Simulation summary

Calculations on S at the Σ5 (310)[001] symmetric tilt grain boundary in fcc Cu (1.24 solute atoms per nm²) with DFT (PBEsol) (remark: the same calculation in r2SCAN missed its lab check) yield a segregation energy at the most favorable segregation site, referenced to the lowest-energy bulk Cu site (negative means segregation is favorable) of -0.93 eV.